According to r2SCAN+rVV10, Cu substituting for Ge in GeSb4S7 in P-3m1 (1 in 4) (remark: doubtful) has a substitutional energy of 0.37 eV.